gallium nitride, Fe$_{\mathrm{Ga}}$–F$_{\mathrm{i}}$ complex, charge -1, spin 5/2, about Cs symmetry, nucleus: Ga with 4 N at 1.91 to 1.95 Å, 3.2 Å from the atom with the most spin, mean of 2 alike | PBEsol on HSE06 geometries | nuclear quadrupole coupling constant (NQCC) of gallium-69 -7.26 MHz | ∫(ρ↑ − ρ↓) dV over the atom's Voronoi cell 0.011 electrons